Calculated properties

r²SCAN+D3(BJ) gives a Ta-for-Hf substitution (TaHf) (next to 2 S, 1 Se and 3 Te) in monoclinic Hf3S2SeTe3 in Cm, no. 8 (substituted fraction x = 1/9) a density of states within about 0.4 eV of the Fermi level of 0.256 states/eV per atom.
OFR2 gives a neutral Ag vacancy (9-fold site) in Sc3Ag4Ge2 in P31m (27-atom cell) a density of states within about 0.4 eV of the Fermi level of 0.519 states/eV per atom.
r²SCAN+rVV10 predicts that the neutral Sn vacancy (VSn) in tetragonal Zr2Ni2Sn in P42/mnm, no. 136 (40-atom host supercell) has a density of states within about 0.4 eV of the Fermi level of 0.604 states/eV per atom.
HSE predicts that monoclinic MnV5B8 in C2, no. 5 has a density of states within about 0.4 eV of the Fermi level of 0.236 states/eV per atom, a spin polarisation near the Fermi level of 1.29 % and a largest spin moment on one atom of 3.233 μB.
HSE predicts that a neutral La-on-Fe antisite (LaFe) in tetragonal LaFeCoB2 in I-4m2, no. 119 (25-atom host supercell) (remark: doubtful: the average over energy may be far from the value at the Fermi level itself, and can even change the other way) has a density of states within about 0.4 eV of the Fermi level of 0.305 states/eV per atom.
HSE predicts that RuNiCu4 in P4/mmm has a density of states within about 0.4 eV of the Fermi level of 0.418 states/eV per atom.
HSE gives a Nb-for-Cu substitution (NbCu) in L12 PdCu3 in Pm-3m, no. 221 (substituted fraction x = 1/24) a density of states within about 0.4 eV of the Fermi level of 0.212 states/eV per atom.
SOGGA predicts that triclinic Sn6Ge14As in P1, no. 1 (far configuration) has a density of states within about 0.4 eV of the Fermi level of 0.229 states/eV per atom.
SG4 predicts that Y4PtAu3 in Pmm2 has a density of states within about 0.4 eV of the Fermi level of 0.678 states/eV per atom.
optB88-vdW gives Cd4SnS3Te2 in Cm a density of states within about 0.4 eV of the Fermi level of 0.198 states/eV per atom.
TM gives BaPtSnGe2 in I4mm a density of states within about 0.4 eV of the Fermi level of 0.367 states/eV per atom.
GGA-PBEsol predicts that tetragonal Cu2PS4 in I-42m, no. 121 has a density of states within about 0.4 eV of the Fermi level of 0.661 states/eV per atom.